Calculated properties

formula & case & method & remark & O 1s core-level shift (CLS) from the mean O binding energy in the pristine film [eV] \\
\hline
low-density amorphous InGaZnO$_{4}$ (5.24 g/cm³) & O atom (of a hydroxyl; neighbours Ga at 2.00 Å (which has 5 O), In at 2.16 Å (5 O); H at 0.974 Å; 0.97 Å from the defect) at interstitial H (charge -1; as a hydroxyl; nearest metals Ga at 2.5 Å, Ga at 2.7 Å, In at 2.7 Å, Ga at 3.3 Å and Zn at 3.3 Å) & r2SCAN ΔSCF & a learned potential made the glass; metals trap two of the electrons, and in HSE06 such forms are almost never as stable as charge +1; includes a lasting rearrangement of the glass; without the cell's charged background, about 0.2 eV higher per unit of positive charge & 0.47 \\